First-principles data

At the DFT (r2SCAN) level, MgAl28O42 (R-3, No. 148) (no spin) shows a ρ_calc of 3.92 g/cc and a cohesive energy (E_coh) of 6.26 eV atom⁻¹.
According to DFT (r2SCAN), NiZnGa4 (I4/mcm, No. 140) has a ρ_calc of 7.31 g/cc, an energy above the lowest-energy combination of other phases of 34 meV/atom, a cohesive energy (E_coh) of 3.07 eV atom⁻¹ and a total DOS at the Fermi energy of 0.32 per eV per atom.
At the r2SCAN+D4 level, ZrP2O6F2 (P-3m1) shows a ρ_calc of 3.16 g/cc and an energy above the lowest-energy combination of other phases of -30 meV/atom.
According to DFT (r2SCAN), ZnGaAlS4 (I-4, No. 82) has a ρ_calc of 3.29 g/cc, an energy above the lowest-energy combination of other phases of 3 meV/atom and a cohesive energy (E_coh) of 3.86 eV atom⁻¹.
According to rev-vdW-DF2, Hf3Te2 (I4/mmm, No. 139) has a ρ_calc of 10.72 g/cc, an energy above the lowest-energy combination of other phases of -14 meV/atom and a total DOS at the Fermi energy of 0.48 per eV per atom.
According to DFT (r2SCAN), La5PTe4 (I4/mmm, No. 139) has a ρ_calc of 6.22 g/cc, an energy above the lowest-energy combination of other phases of 37 meV/atom, a cohesive energy (E_coh) of 5.05 eV atom⁻¹ and a total DOS at the Fermi energy of 0.55 per eV per atom.
According to r2SCAN+rVV10, Zr2Nb2Pt (I4/mmm, No. 139) has a ρ_calc of 9.93 g/cc, an energy above the lowest-energy combination of other phases of 11 meV/atom, a cohesive energy (E_coh) of 6.80 eV atom⁻¹ and a total DOS at the Fermi energy of 0.88 per eV per atom.
At the DFT (r2SCAN) level, Sr4Nb5O15 (C2/m, No. 12) shows a ρ_calc of 5.45 g/cc, an energy above the lowest-energy combination of other phases of 1 meV/atom, a cohesive energy (E_coh) of 6.54 eV atom⁻¹ and a total DOS at the Fermi energy of 0.21 per eV per atom.
At the DFT (r2SCAN) level, MgCd2Se2S (Cmc2_1, No. 36) shows a ρ_calc of 4.55 g/cc, an energy above the lowest-energy combination of other phases of 34 meV/atom and a cohesive energy (E_coh) of 3.01 eV atom⁻¹.
At the r2SCAN+U level, MgV3O8 (P21/c) shows a ρ_calc of 3.40 g/cc and an energy above the lowest-energy combination of other phases of 3 meV/atom. As measured, MgV3O8 (orthorhombic) has a density of 3.39 g/cm³.
At the DFT (r2SCAN) level, ZrMn6Ge6 (P6/mmm, No. 191) shows a ρ_calc of 7.74 g/cc, an energy above the lowest-energy combination of other phases of 4 meV/atom, a cohesive energy (E_coh) of 4.00 eV atom⁻¹ and a total DOS at the Fermi energy of 0.27 per eV per atom.
According to HSEsol, Zn8Ge8BiSb15 (C2, No. 5) has a ρ_calc of 5.84 g/cc and an energy above the lowest-energy combination of other phases of 27 meV/atom.